First-principles data

We ran PET-OMAD-S (machine-learned potential) on the (010) surface of Hf₂NbAl (Cmcm, no. 63) (9.9 Å thin film) and found that its γ_surf is 2.01 J m-2.